Computed values

the reaction SiI3OC(CH3)(CHC(CH3)(O))* → acac* + SiI3* on Si-terminated NiSi2(111), acac: acetylacetonate / harmonic transition-state theory on rev-vdW-DF2 (remark: this method missed its lab check on barriers; a lower, chelated state may have been missed; only an estimate, as no saddle converged) / log10(k<sub>f</sub>/s⁻¹) at 200 °C 6.7 / log10(k<sub>f</sub>/s⁻¹) at 300 °C 8.0 / log10(k<sub>f</sub>/s⁻¹) at 400 °C 8.8
perovskite polymorph of BaZrO<sub>3</sub>, (110) film at +2% biaxial strain, space group Ibam, pseudocubic axes a ≤ b / DFT-PBEsol (remark: the same calculation in r2SCAN+rVV10 missed its lab check; r2SCAN+rVV10 missed a lab check of how strain shifts anatase's soft mode) / polar soft-mode frequency ω<sub>SM</sub> along a 80 cm^-1 / frequency of the soft mode polarized along b 80 cm^-1 / polar soft-mode frequency ω<sub>SM</sub> along c 91 cm^-1 / relative contribution of the soft mode to the lattice dielectric constant along a 0.38 / soft-mode share of the b-axis lattice permittivity 0.40 / c-axis soft-mode contribution normalized to the c-axis ionic dielectric constant 0.70
reaction H2* + Br* → HBr* + H* on Mo/N-terminated β-Mo2N(001) / optB88-vdW//rev-vdW-DF2 (remark: not checked against measurements) / reaction energy with each species adsorbed separately 1.90 eV
gaseous NbCl5(PH3), name: pentachloro(phosphine)niobium / r²SCAN-D4//ωB97X-D3(BJ) (remark: not checked against measurements) / VIE 9.92 eV / vertical electron affinity EA_v 2.34 eV / adiabatic electron affinity 2.79 eV / anion VDE 2.95 eV
Si<sub>27</sub>C<sub>18</sub>O<sub>45</sub>H<sub>54</sub> model of porous organosilicate glass (SiCOH) with two methyls for every three silicon atoms, reaction Si-CH3 + H2O → Si-OH + CH4 of one molecule with one Si-CH3 bond, one site picked for a low-lying TS, d(Si–C) = 1.83 Å, attacked Si bound to 3 O + 1 C, leaving C to 3 H + 1 Si, ∠Si–C–X = 110°, 110°, 112° / transition-state theory on r²SCAN+rVV10 (remark: not checked against measurements; the glass is a bond-switching model; may be several orders of magnitude too high; no tunnelling or back reaction) / log10 of the reaction rate constant k in s⁻¹ at 25 °C, starting from the molecular precursor state beside the bond -20.7 / log10 of the reaction rate per bond in s⁻¹ at 25 °C, in equilibrium with the gas at 1 bar -21.7
bare (001) face of TiSi<sub>2</sub> in the C54 structure (Strukturbericht notation), reaction Mo(NMe2)4 → Mo(NMe2)3* + NMe2* (Mo(NMe2)4 = tetrakis(dimethylamido)molybdenum), 1.57 nm² supercell / rev-vdW-DF2//r²SCAN+rVV10 (remark: not checked against measurements; a structure isn't fully relaxed; other bonds change too; the slab has a lower form) / energy of the adsorbed products relative to the separated reactants, with surface annealing -3.84 eV
D513 Cu2Al3(11-20) with 7.8 O atoms per nm², deposited at random and annealed, mean of 2 samples, 142 Å² surface cell / LAK + Boltzmann transport (remark: the same calculation in r2SCAN missed its lab check on pure metals; a wider cell would probably scatter more) / complement of the specularity parameter, 1 - p (0 for specular scattering) 0.711 / (ρ<sub>film</sub> − ρ<sub>0</sub>)·t/2 for a thick film with two identical surfaces, averaged over current directions 20.23 μΩ cm nm / (ρ<sub>film</sub> − ρ<sub>0</sub>)·t/2 for a thick film with two identical surfaces, j ∥ [0001] 23.79 μΩ cm nm / (ρ<sub>film</sub> − ρ<sub>0</sub>)·t/2 for a thick film with two identical surfaces, j ∥ [1-100] 16.65 μΩ cm nm
aluminum at the coincidence-lattice interface of copper (111) with the tantalum-terminated (0001) face of WC-type TaN, solute on the most compressed Cu site, one per 0.66 nm², 4:3 cell match, 30° rotation, TaN strain -0.6% and -0.6% / DFT-r2SCAN (remark: not checked against measurements; an idealized interface, with no sites tried inside the TaN) / energy of the segregated solute minus that of the solute on a substitutional site in bulk Cu -0.04 eV
the gas-phase dissociative ionization e⁻ + Co(allyl)(CO)2 → Co(CO)2⁺ + allyl + 2 e⁻ / PBE0-D3(BJ)//ωB97X-D3(BJ) (remark: not checked against measurements) / 0 K thermochemical threshold energy 9.29 eV
a-InGaZnO (In:Ga:Zn = 3:1:1), Ga atom (with a share of the trapped electrons; neighbours O at 1.87, 1.87 and 1.92 Å; nearest metal Zn at 2.33 Å; 3.32 Å from the defect) at interstitial H (charge -1; as a hydroxyl; nearest metals In at 2.6 Å, In at 2.6 Å, In at 3.2 Å, Ga at 3.3 Å and Zn at 3.7 Å) / DFT-r2SCAN (remark: not checked against measurements; a learned potential made the glass; metals trap two of the electrons, and in HSE06 such forms are almost never as stable as charge +1; without the cell's charged background, about 0.2 eV higher per unit of positive charge; with the core hole its sign may differ) / initial-state Ga 1s core-level binding energy shift relative to the Ga average in the defect-free film -0.34 eV / initial-state chemical shift of the Ga 1s XPS binding energy from the same atom's defect-free value -0.38 eV
gas-phase reaction BH2(CF3) → BH2 + CF3 / ωB97M-V//PBE0-D3(BJ) (remark: not checked against measurements) / bond strength as the dissociation enthalpy at T = 298 K 440.6 kJ mol⁻¹ / free energy change ΔG for the reaction at 298 K, 1 bar 395 kJ mol⁻¹ / free energy change ΔG for the reaction at 500 K, 1 bar 364 kJ mol⁻¹ / free energy change ΔG for the reaction at 700 K, 1 bar 333 kJ mol⁻¹
glassy TiO<sub>2</sub>, reaction Ti-O + H2O → Ti-OH + H-O of one molecule with one Ti-O bond, typical-bond average, N = 3 / rev-vdW-DF2 on r²SCAN+rVV10 geometries (remark: the same calculation in r2SCAN+rVV10 missed its lab check on reaction energies; a learned potential made the glass; the search is unsure in glasses with a metal; at some sites the attacked bond doesn't fully break) / Δ<sub>r</sub>E relative to the infinitely separated molecule and glass, negative if exoergic 0.64 eV
electron-impact ion-pair formation from gas-phase AsH<sub>2</sub>(CF<sub>3</sub>) yielding AsH<sub>2</sub>⁺ and CF<sub>3</sub>⁻ / B2GP-PLYP-D3(BJ)//ωB97X-D3(BJ) (remark: not checked against measurements) / 0 K thermochemical threshold energy 10.32 eV
a-InGaZnO (In:Ga:Zn = 1:3:2), O atom (bonded to 1 In, 1 Ga and 2 Zn; 2.87 Å from the defect) at interstitial H (charge +1; as a hydroxyl; nearest metals Zn at 2.4 Å, Zn at 2.5 Å, In at 2.6 Å, Zn at 2.7 Å and Zn at 3.0 Å) / DFT-r2SCAN (remark: not checked against measurements; a learned potential made the glass; without the cell's charged background, about 0.2 eV higher per unit of positive charge; with the core hole its sign may differ) / initial-state O 1s core-level binding energy shift relative to the O average in the defect-free film 0.17 eV / initial-state chemical shift of the O 1s XPS binding energy from the same atom's defect-free value 0.10 eV
pristine wurtzite ZnO(10-10), etch step HCl(g) → Cl (on 1 Zn) + H (on 1 O) (HCl splitting its H-Cl bond, starting over Zn and O), 1.34 nm² surface cell / HSE06-D3(BJ)//r²SCAN+rVV10 (remark: not checked against measurements) / reaction energy from separated reactants to product -2.14 eV / energy of the same dissociation (from the separated reactants to its lowest product found, which may be bonded otherwise than in the equation) -2.23 eV
the reaction RhH(PF3)2* + H* → Rh(PF3)2* + H2* on Al/Rh-terminated RhAl(110) / r²SCAN+rVV10//rev-vdW-DF2 (remark: the same calculation in rev-vdW-DF2 missed its lab check; a much lower path may exist; only an estimate, as no saddle converged) / activation energy E<sub>a</sub> (reference: reactants adsorbed separately) 1.75 eV